Ti3O4 (P42/mnm); r2SCAN+U; net magnetic moment μ 0.0 μB per atom
CoNi3Te8V4 (Pm); r2SCAN+rVV10; average volume per atom 22 A^3/atom
GeK10MgS20Sc8 (P2/m), (10-1)-oriented surface; r²SCAN; surface formation energy 0.4 J m-2
CrGa2O5 (P2/m); r2SCAN+U (remark: the magnetic order is undecided); maximum on-site magnetic moment 2.03 μB; saturation magnetisation μ_0M_s 0.28 T; magnitude of the spin polarisation P at the Fermi energy 100 %; FM stabilisation energy against the most favourable competing order 0.0 meV per magnetic atom
Ba5Ta2W2O13 (Cmcm); r²SCAN; G 84 GPa; E 214 GPa
CuO4Tm2 (I4/mmm); r2SCAN+U (remark: 4f moments left out); maximum on-site magnetic moment 0.57 μB; saturation magnetisation μ_0M_s 0.00 T; FM stabilisation energy against the most favourable competing order -175 meV per magnetic atom
Cu4O8SrY3 (R-3m); r²SCAN; bulk elastic modulus 109 GPa
Zr3B2P8O24F10 (P-1); r2SCAN+rVV10; average volume per atom 13 A^3/atom
B2GaSc2 (Pmmm); r²SCAN (remark: the magnetic order is undecided); maximum on-site magnetic moment 0.14 μB; saturation magnetisation μ_0M_s 0.00 T; magnitude of the spin polarisation P at the Fermi energy 1 %; FM stabilisation energy against the most favourable competing order 1 meV per magnetic atom
Th3As4 (I-43d); r2SCAN+rVV10; G 58 GPa; E 146 GPa
NaScGeS4 (C2/m), gap: G0W0, wavelength: 589, thickness: 500; r2SCAN with independent particles and G0W0's gap, where absorption reaches 1 per μm (remark: by direct transitions alone, 0.09 eV above the indirect gap); optical absorption edge taken at α = 1 μm⁻¹ 3.64 eV
RuSiTa2 (P42/n), (100)-oriented surface; r²SCAN; work function φ 4.5 eV
CrLaMoN4 (Imm2); r²SCAN; net magnetic moment μ 0.0 μB per atom
Co3SiTa2 (Cmcm); r²SCAN (remark: the magnetic order is undecided); maximum on-site magnetic moment 0.69 μB; saturation magnetisation μ_0M_s 0.00 T; magnitude of the spin polarisation P at the Fermi energy 0.00 %; FM stabilisation energy against the most favourable competing order -2 meV per magnetic atom
Cs2HNa (R-3m); r2SCAN+rVV10; net magnetic moment μ 0.1 μB per atom
Fe6Mn2Ta (I41/amd), (101)-oriented surface; r²SCAN; surface formation energy 2.4 J m-2